{"compound": "Cu11Zn", "space_group": "#10", "method": "r²SCAN", "worst-axis ρ0λ [×10⁻¹⁶ Ω m²]": 8.08}
{"compound": "Pt6Zn3Ga", "space_group": "P21/m", "method": "r²SCAN", "worst-axis ρ0λ [×10⁻¹⁶ Ω m²]": 25.0}
{"compound": "Ti2GeSi3", "space_group": "#59", "method": "r²SCAN", "worst-axis ρ0λ [×10⁻¹⁶ Ω m²]": 53.1}
{"compound": "NiPd3As2", "space_group": "#72", "method": "r²SCAN", "worst-axis ρ0λ [×10⁻¹⁶ Ω m²]": 14.0}
{"compound": "HfTi2NbC4", "space_group": "#10", "method": "r²SCAN", "worst-axis ρ0λ [×10⁻¹⁶ Ω m²]": 13.7}
{"compound": "SrGa2Ge", "space_group": "#62", "method": "r²SCAN", "worst-axis ρ0λ [×10⁻¹⁶ Ω m²]": 84.6}
{"compound": "TiNbAl6", "space_group": "P4/mmm", "method": "r²SCAN", "worst-axis ρ0λ [×10⁻¹⁶ Ω m²]": 33.4}
{"compound": "Li6PaO6", "space_group": "R-3m", "method": "r²SCAN", "worst-axis ρ0λ [×10⁻¹⁶ Ω m²]": 67.6, "degree of transport spin polarisation [%]": -99}
{"compound": "Ba2Pd4As3P", "space_group": "#115", "method": "r²SCAN", "worst-axis ρ0λ [×10⁻¹⁶ Ω m²]": 116}
{"compound": "Mg5PdCu4", "space_group": "#123", "method": "r²SCAN", "worst-axis ρ0λ [×10⁻¹⁶ Ω m²]": 10.9}
{"compound": "Mg2Ni7", "space_group": "#12", "method": "r²SCAN", "worst-axis ρ0λ [×10⁻¹⁶ Ω m²]": 11.5, "degree of transport spin polarisation [%]": 31}
{"compound": "Li2MnPuSe4", "space_group": "#10", "method": "r²SCAN", "worst-axis ρ0λ [×10⁻¹⁶ Ω m²]": 128, "degree of transport spin polarisation [%]": 100}